1. nitrogen-on-oxygen substitutional defect in InGaZnO4 (amorphous), at an O site originally bonded to Ga at 1.89 Å, Zn at 1.95 Å, In at 2.12 Å: HSE06 (relaxed in HSE06) (remark: a learned potential made the glass; not checked against measurements, and a related check on crystals missed; one site in one model) V_O filling energy per ½N2 (charge 0 vacant, -1 occupied, εF at the CBM, negative if energy is released) -0.20 eV, V_O filling energy per ½N2 (charge +2 vacant, -1 occupied, εF at the CBM, negative if energy is released) -0.31 eV